compound, space group, system, theory, remark, a_iso(²⁷Al) [MHz], ²⁷Al dipolar hyperfine coupling b (A_∥ = a_iso + 2b) [MHz]
α-aluminum oxide, R-3c, "Be_{Al}, charge 0, spin 1/2, about C1 symmetry, nucleus: Al with 6 O at 1.85 to 1.97 Å, 3.35 Å from the atom with the most spin", r2SCAN on HSE06 geometries, the isotropic part lacks core polarization, -5.59, 0.44
wurtzite aluminum nitride, P63mc, "(S_{N}–Zr_{Al}) defect complex, charge +1, spin 1/2, about Cs symmetry, nucleus: Al with 3 N at 1.85 to 1.86 Å and 1 S at 2.20 Å, 3.83 Å from the atom with the most spin", HSE06 hybrid DFT, the isotropic part lacks core polarization, 31.3, 2.81